{"formula": "Cu5 Ge1 Ni6", "sg": "Immm, orthorhombic", "xc": "r2SCAN", "ρλ along the worst axis [×10⁻¹⁶ Ω m²]": 10.4}
{"formula": "Ga4 Ir5 Ta1", "sg": "P4/mmm, tetragonal", "xc": "r2SCAN", "ρλ along the worst axis [×10⁻¹⁶ Ω m²]": 21.3}
{"formula": "Ni5 Pt1 Ti2", "sg": "Pbam, orthorhombic", "xc": "r2SCAN", "ρλ along the worst axis [×10⁻¹⁶ Ω m²]": 49.3}
{"formula": "Ge1 Hf4 Zn1", "sg": "P4/mcc, tetragonal", "xc": "r2SCAN", "ρλ along the worst axis [×10⁻¹⁶ Ω m²]": 21.6}
{"formula": "CoNi3Al4", "sg": "P4/mmm", "xc": "r2SCAN", "ρλ along the worst axis [×10⁻¹⁶ Ω m²]": 23.3}
{"formula": "Ca2 Cu1 Si3", "sg": "Fmmm, orthorhombic", "xc": "r2SCAN", "ρλ along the worst axis [×10⁻¹⁶ Ω m²]": 104}
{"formula": "MoFeB2", "sg": "Amm2", "xc": "r2SCAN", "ρλ along the worst axis [×10⁻¹⁶ Ω m²]": 12.8, "current spin polarization [%]": -24}
{"formula": "Al1 Co6 Ti5", "sg": "Immm, orthorhombic", "xc": "r2SCAN", "ρλ along the worst axis [×10⁻¹⁶ Ω m²]": 24.7, "current spin polarization [%]": 76}